First-principles data

- ordered Na₀.₅Li₀.₅YTe₂ (No. 10): DFT-HSE06 calculated lowest direct bandgap 1.73 eV, calculated band gap with SOC 1.41 eV, calculated direct band gap with SOC 1.41 eV